[r2SCAN+rVV10] triclinic Ca3I2O4Si (P-1, no. 2): heat of formation = -2.90 eV per atom
[r2SCAN+rVV10] tetragonal AsGa2LiTe2 (I-4m2, no. 119): heat of formation = -0.60 eV per atom
[DFT (r2SCAN)] orthorhombic AcO3Ti (Pnma, no. 62): heat of formation = -3.51 eV per atom
[DFT (r2SCAN)] GdTiNbO6 (Pna21): heat of formation = -3.38 eV per atom
[DFT (r2SCAN)] hexagonal Al3C3Th (P6_3/mmc, no. 194): heat of formation = -0.33 eV per atom
[r2SCAN+rVV10] rhombohedral DySb2Sc (R-3m, no. 166): heat of formation = -1.25 eV per atom
[DFT (r2SCAN)] skutterudite IrP3 (Im-3, no. 204): heat of formation = -0.75 eV per atom
[r2SCAN+U] rhombohedral MnNi3O6 (R3, no. 146): heat of formation = -1.30 eV per atom
[DFT (r2SCAN)] Bi3S4Cl (P21/m): heat of formation = -0.53 eV per atom
[DFT (r2SCAN)] trigonal CGaNSi (P3m1, no. 156), spin-restricted: heat of formation = -0.47 eV per atom
[DFT (r2SCAN)] Mn2Ge (P-3m1): heat of formation = -0.07 eV per atom
[DFT (r2SCAN)] orthorhombic Si2W (Cccm, no. 66): heat of formation = -0.27 eV per atom [expt.: Si2W (I4/mmm): formation enthalpy = -22.2 kcal/mol, or -0.321 eV/atom (298 K, listed as formation energy)]
[DFT (r2SCAN)] epsilon-Cu3Sb: heat of formation = 0.10 eV per atom [expt.: Cu3Sb (phase not stated): formation enthalpy = -2.5 kcal/mol (298 K)]
[DFT (r2SCAN)] monoclinic S2SeZn3 (Cc, no. 9): heat of formation = -0.93 eV per atom
[DFT (r2SCAN)] chalcopyrite-type CuN2P: heat of formation = -0.27 eV per atom
[DFT (r2SCAN)] rhombohedral Cd3Cu9GeSb3Se13 (R3, no. 146): heat of formation = -0.31 eV per atom